Calculated properties

Calculations on Sc2AlF9 [P-3m1] with r2SCAN+D3(BJ)-ATM yield a lowest optical-branch frequency at the BZ center (negative for an imaginary mode) of 59.50 1/cm, an average electronic part of the relative permittivity of 2.046, a static refractive index n(0) averaged over directions of 1.431 and a Δn (ne − no) of 0.001.

Calculations on ordered Si0.5Sn0.5 [P-6m2] (at 3 gigapascals) with DFT-PBEsol yield an atomic volume of 25.7 Å³ per atom.

With evGW@r2SCAN, we obtain for GaAl2Sb3 [I-4m2] (remark: doubtful: the pseudopotential, basis or grid may have caused an error) a calculated Eg^dir of 1.548 eV.

Calculations on TiAuSi2 [P4/mmm] with DFT-HSE06 (remark: without LO-TO splitting) yield a highest optical phonon frequency at Γ of 305 1/cm.